Computed values

At the DFT-LDA level, Al₄PAs₂Sb in R3m, rhombohedral (+1% uniaxial strain along [0001]) shows an E_strain of 0.929 meV atom⁻¹ and an axial stress under uniaxial loading (tensile positive) of 1.266 GPa.